Computed values

1. KCN in Cc, monoclinic: mTASK median optical excitation energy 14.07 eV
2. InAlBaPo₄ in P4₂22, tetragonal: HSE06 median optical excitation energy 4.266 eV
3. zinc-blende BN, shear strain of +1.2% between the [110] and [001] directions: PBEsol median optical excitation energy 12.17 eV, elastic strain energy 1.207 meV/atom, τ 5.482 GPa
4. Al₂Ga₃P₄Sb in R3m, rhombohedral, (11-20)-plane biaxial strain: -2.25%: TASK median optical excitation energy 5.502 eV
5. Mg₂PbCdO₄ in Pmm2, orthorhombic: r2SCAN median optical excitation energy 6.119 eV
6. 4H-SnS₂, -1% axial strain in the [11-20] direction: mTASK median optical excitation energy 7.324 eV
7. Zr₂Hf₂S₇Se in P3m1, trigonal: mTASK median optical excitation energy 5.928 eV
8. ZrSeTe in I2₁2₁2₁, orthorhombic, -0.5% axial strain in the [010] direction: PBEsol median optical excitation energy 3.202 eV, elastic strain energy 0.052 meV/atom, σ (uniaxial, tension positive) -0.088 GPa